First-principles data

RPBE//r²SCAN+rVV10 gives the etch step SF4(g) → F (on 1 Mg) + SF3 (on 2 Mg and 1 O), with the surface's Mg-O parted (SF4 breaking its S-F bond) on unpassivated MgO(100) surface (in-plane cell area of 1.41 nm²) (remark: not checked against measurements; the adsorbed state is a chemically bound adduct; the path starts from an adduct) an E_ads of the reactant (negative if bound) of -0.37 eV.

r2SCAN predicts that Br on O's site in MgZnO2 (Pmc21) (an ordered alloy, on the 2a site with 2 Mg + 2 Zn neighbours at a mean 1.98 Å) has a QTAIM charge of the Br atom with the defect in the +1 charge state of -0.70 e.

rev-vdW-DF2 predicts that Sc in place of one Ni atom 4.0 Å below the ferromagnetic Ni(111) surface has a Δz of Sc from the topmost clean-surface atoms (positive outward) of -3.94 angstrom, a distance of Sc from the ideal lattice position of 0.07 angstrom, a Sc–Ni nearest-neighbour distance of 2.50 angstrom, an AIM atomic charge q_Sc of 1.32 e, a change in the slab's magnetic moment of -3.0 μ_B and a greatest distance moved by a host atom of 0.14 angstrom.

DD-PBE0 on HSE06 geometries gives a pair made of Zn-site Ag and Zn-site Sn in wurtzite ZnO (P6₃mc, hexagonal) (charge +2, spin 1/2, about C1 symmetry, nucleus: Sn with 5 O at 1.96 to 2.15 Å, part of the defect, 3.24 Å from the atom with the most spin) a N↑ − N↓ in the atom's Voronoi cell of -0.001 electrons.

PBEsol predicts that the non-polar Pbcn phase of HfO₂ with 3.12% of the cations replaced by Ba and 6.25% by Nb (relaxed lattice parameters and positions (zero stress), one Hf₂₉Nb₂BaO₆₄ SQS, no configurational averaging) (remark: not checked against measurements) has a shortest pseudocubic lattice parameter of 4.922 angstrom, an intermediate edge length of the pseudocubic cell of 5.201 angstrom and a maximum pseudocubic lattice parameter of 5.707 angstrom.

r²SCAN ΔSCF on r²SCAN+rVV10 geometries predicts that a C atom (in a molecule with no bond to the surface; bonded to 2 H, O and C; one of 3 alike) of intact adsorbed (3-aminopropyl)triethoxysilane on β-Si3N4(0001) with 6.0 NH2 and 6.0 NH per nm² (coverage 0.67 per nm²) (remark: not checked against measurements) has a core-level C 1s binding-energy shift (relative to C bonded to 2 H, O and C in gaseous APTES) of -0.80 eV, an initial-state part of the C 1s shift (relative to C bonded to 2 H, O and C in gaseous APTES) of 0.08 eV and a final-state (screening) part of the C 1s shift (relative to C bonded to 2 H, O and C in gaseous APTES) of -0.88 eV.

B2GP-PLYP-D3(BJ)//ωB97X-D3(BJ) gives the gas-phase dissociative electron attachment e⁻ + LaCp2H → LaCpH⁻ + Cp (remark: not checked against measurements) a thermodynamic threshold (T = 0 K) of 3.97 eV.

r²SCAN+rVV10 gives a RuAl/Hf₀.₅Zr₀.₅O₂/RuAl capacitor (polar Pca2_1 (001) film, (110) electrodes, short-circuited) (8-cation-layer film, cation-ordered, RuAl electrodes (CsCl structure) strained to the film's lattice, monodomain, sharp interfaces, polarization referenced to the cubic fluorite phase) (remark: not checked against measurements) an Ez in the film (+z along the out-of-plane polarization) of 0.2 MV/cm.